Simulation summary

Task: estimate the r²SCAN+rVV10 result for CsGaS2-mC16 (T/K = 300).
Answer: median free path (heat carriers) 9.8 nm, median speed (heat carriers) 2.6 km/s and median lifetime (heat carriers) 3.3 ps

Q: What does r2SCAN meta-GGA give for monoclinic InGa7N8 (Cm) (T/K = 300)?
A: The median free path (heat carriers) is 490 nm, the median speed (heat carriers) is 3.7 km/s and the median lifetime (heat carriers) is 110 ps.

Task: estimate the r2SCAN meta-GGA result for orthorhombic Cu2SiS3 (Fdd2) (T/K = 300).
Answer: median free path (heat carriers) 130 nm, median speed (heat carriers) 2.8 km/s and median lifetime (heat carriers) 44 ps

Task: estimate the r2SCAN meta-GGA result for CaFe2O4-type strontium indate (T/K = 300).
Answer: median free path (heat carriers) 34 nm, median speed (heat carriers) 2.9 km/s and median lifetime (heat carriers) 10 ps

Task: estimate the r²SCAN+U result for tetragonal ZnNiGeO4 (P4122) (T/K = 600).
Answer: median free path (heat carriers) 70 nm, median speed (heat carriers) 3.7 km/s and median lifetime (heat carriers) 15 ps

Task: estimate the r²SCAN+U result for monoclinic NiAu2F8 (P21/c) (T/K = 600).
Answer: median free path (heat carriers) 6.8 nm, median speed (heat carriers) 1.5 km/s and median lifetime (heat carriers) 3.9 ps

Task: estimate the r²SCAN+U result for Co(SO4)F (P-1) (at 300 K).
Answer: median free path (heat carriers) 12 nm, median speed (heat carriers) 2.8 km/s and median lifetime (heat carriers) 3.8 ps

Q: What does r²SCAN+rVV10 give for Rb3BAs2 (C2/c) (at 300 K)?
A: The median free path (heat carriers) is 10 nm, the median speed (heat carriers) is 1.6 km/s and the median lifetime (heat carriers) is 5.7 ps.

Q: What does r²SCAN+rVV10 give for orthorhombic SrGa2Se2S2 (Cccm) (T/K = 300)?
A: The median free path (heat carriers) is 32 nm, the median speed (heat carriers) is 2.1 km/s and the median lifetime (heat carriers) is 15 ps.

Task: estimate the r2SCAN meta-GGA result for monazite-type strontium selenate (T/K = 300).
Answer: median free path (heat carriers) 7.9 nm, median speed (heat carriers) 2.1 km/s and median lifetime (heat carriers) 3.2 ps

Q: What does r2SCAN meta-GGA give for orthorhombic Sm2ZrS5 (Pnma) (T/K = 300)?
A: The median free path (heat carriers) is 52 nm, the median speed (heat carriers) is 2.7 km/s and the median lifetime (heat carriers) is 15 ps.

Task: estimate the r²SCAN+rVV10 result for Ho2MgSe4 spinel (T/K = 600).
Answer: median free path (heat carriers) 49 nm, median speed (heat carriers) 1.8 km/s and median lifetime (heat carriers) 20 ps

Task: estimate the r2SCAN meta-GGA result for tetragonal Ag2CdO4 (I41/a) (T/K = 300).
Answer: median free path (heat carriers) 33 nm, median speed (heat carriers) 2.4 km/s and median lifetime (heat carriers) 12 ps

Q: What does r2SCAN meta-GGA give for tetragonal ZnBeSi2N4 (I-4) (T/K = 600)?
A: The median free path (heat carriers) is 65 nm, the median speed (heat carriers) is 4.8 km/s and the median lifetime (heat carriers) is 12 ps.

Task: estimate the r²SCAN+rVV10 result for orthorhombic Ba3As2O (Pbam) (T/K = 300).
Answer: median free path (heat carriers) 5.5 nm, median speed (heat carriers) 1.9 km/s and median lifetime (heat carriers) 3.7 ps

Q: What does r2SCAN meta-GGA give for rhombohedral magnesium hexafluorotitanate (R-3) (T/K = 300)?
A: The median free path (heat carriers) is 4.7 nm, the median speed (heat carriers) is 2.5 km/s and the median lifetime (heat carriers) is 2.0 ps.

Q: What does r²SCAN+U give for 2H-silver ferrite (T/K = 600)?
A: The median free path (heat carriers) is 22 nm, the median speed (heat carriers) is 3.7 km/s and the median lifetime (heat carriers) is 5.1 ps.

Task: estimate the r2SCAN meta-GGA result for GdScS3 (Pnma) (at 600 K).
Answer: median free path (heat carriers) 5.0 nm, median speed (heat carriers) 2.1 km/s and median lifetime (heat carriers) 2.6 ps

Task: estimate the r2SCAN meta-GGA result for rhombohedral MgPt(BO3)2 (R-3) (T/K = 300).
Answer: median free path (heat carriers) 95 nm, median speed (heat carriers) 3.6 km/s and median lifetime (heat carriers) 24 ps

Task: estimate the r2SCAN meta-GGA result for Ba2Sn (Pnma) (at 600 K).
Answer: median free path (heat carriers) 5.5 nm, median speed (heat carriers) 1.3 km/s and median lifetime (heat carriers) 4.2 ps

Task: estimate the r2SCAN meta-GGA result for Sc2WO6 (P321) (at 300 K).
Answer: median free path (heat carriers) 66 nm, median speed (heat carriers) 3.0 km/s and median lifetime (heat carriers) 15 ps

Q: What does r2SCAN meta-GGA give for ZnGa4As4S (R3m) (at 600 K)?
A: The median free path (heat carriers) is 85 nm, the median speed (heat carriers) is 2.6 km/s and the median lifetime (heat carriers) is 32 ps.

Q: What does r2SCAN meta-GGA give for rhombohedral Ho6WO12 (R-3) (T/K = 300)?
A: The median free path (heat carriers) is 47 nm, the median speed (heat carriers) is 2.6 km/s and the median lifetime (heat carriers) is 15 ps.

Task: estimate the r2SCAN meta-GGA result for tetragonal Ba2CuO2F2 (I4/mmm) (T/K = 300).
Answer: median free path (heat carriers) 7.9 nm, median speed (heat carriers) 2.5 km/s and median lifetime (heat carriers) 3.8 ps

Task: estimate the r2SCAN meta-GGA result for monoclinic praseodymium pentaphosphide (P21/m) (T/K = 600).
Answer: median free path (heat carriers) 27 nm, median speed (heat carriers) 2.8 km/s and median lifetime (heat carriers) 8.4 ps

Q: What does r2SCAN meta-GGA give for orthorhombic Ba2Sb2O7 (Imma) (T/K = 300)?
A: The median free path (heat carriers) is 14 nm, the median speed (heat carriers) is 2.4 km/s and the median lifetime (heat carriers) is 5.4 ps.

Q: What does r2SCAN meta-GGA give for tetragonal LiSrN (P42/mmc) (T/K = 300)?
A: The median free path (heat carriers) is 35 nm, the median speed (heat carriers) is 2.8 km/s and the median lifetime (heat carriers) is 14 ps.

Task: estimate the r2SCAN meta-GGA result for tetragonal Cu2InBSe4 (I-4) (T/K = 600).
Answer: median free path (heat carriers) 33 nm, median speed (heat carriers) 2.2 km/s and median lifetime (heat carriers) 14 ps

Q: What does r²SCAN+rVV10 give for monoclinic bismuth diselenide (C2/m) (T/K = 600)?
A: The median free path (heat carriers) is 11 nm, the median speed (heat carriers) is 1.5 km/s and the median lifetime (heat carriers) is 6.6 ps.

Q: What does r2SCAN meta-GGA give for Ba2Mg2B2TeO10 (Cmce) (at 300 K)?
A: The median free path (heat carriers) is 13 nm, the median speed (heat carriers) is 2.8 km/s and the median lifetime (heat carriers) is 5.6 ps.

Task: estimate the r2SCAN meta-GGA result for monoclinic HfNF (P21/c) (T/K = 600).
Answer: median free path (heat carriers) 2.1 nm, median speed (heat carriers) 3.3 km/s and median lifetime (heat carriers) 1.0 ps

Q: What does r2SCAN meta-GGA give for La2O2Te (I4/mmm) (at 300 K)?
A: The median free path (heat carriers) is 25 nm, the median speed (heat carriers) is 2.3 km/s and the median lifetime (heat carriers) is 12 ps.